With PET-OMAD-S (machine-learned potential), we obtain for rhombohedral LiInO₂ [R3̄m] a lowest optical phonon at the zone centre (negative if imaginary) of 122.7 cm⁻¹.
Calculations on cubic K₂TlIn [F4̄3m] with PET-OMat-S (machine-learned potential) yield a lowest optical phonon at the zone centre (negative if imaginary) of 49.05 cm⁻¹.
With PET-OMat-S (machine-learned potential), we obtain for wurtzite GaN [P63mc] a lowest optical phonon at the zone centre (negative if imaginary) of 145.6 cm⁻¹.
With PBEsol+D3(BJ), we obtain for wurtzite InAs [P63mc] (+2% uniaxial strain along [1-100]) a lowest optical phonon at the zone centre (negative if imaginary) of 35.44 cm⁻¹.
Calculations on hexagonal Gd₂O₃ with MACE-MPA-0+D3(BJ) (machine-learned potential) yield a lowest optical phonon at the zone centre (negative if imaginary) of 96.23 cm⁻¹.
Calculations on tetragonal MgZnO₂ [P4̄m2] (+2% biaxial (001) strain at constant perpendicular cell length) with GGA-PBE yield a lowest optical phonon at the zone centre (negative if imaginary) of 186.5 cm⁻¹ and a mean electronic relative permittivity of 3.840.
With DFT-LDA, we obtain for hexagonal WS₂ [P6₃/mmc] (at the lattice parameters of WSe₂) a lowest optical phonon at the zone centre (negative if imaginary) of 12.61 cm⁻¹.
Calculations on trigonal TiZrS₂Se₂ [P3m1] with PET-OMat-S+D3(BJ) (machine-learned potential) yield a lowest optical phonon at the zone centre (negative if imaginary) of 35.43 cm⁻¹.
Calculations on trigonal AuPdSn₂ [P3̄m1] (at the lattice parameters of AuCuSn₂) with GGA-PBE yield a lowest optical phonon at the zone centre (negative if imaginary) of 61.31 cm⁻¹.
With rVV10, we obtain for monoclinic ZrPtS₄ [C2/m] (+0.8% axial strain in the [001] direction) a lowest optical phonon at the zone centre (negative if imaginary) of -110.1 cm⁻¹.
Calculations on trigonal Al₂PAs [P3m1] (+2% biaxial (0001) strain at constant perpendicular cell length) with DFT-LDA yield a lowest optical phonon at the zone centre (negative if imaginary) of 50.29 cm⁻¹, a mean electronic relative permittivity of 9.024 and a long-wavelength refractive index (mean over directions) of 3.004.
Calculations on rhombohedral In₂ClBr [R3̄m] with PET-OMat-S (machine-learned potential) yield a lowest optical phonon at the zone centre (negative if imaginary) of 30.51 cm⁻¹.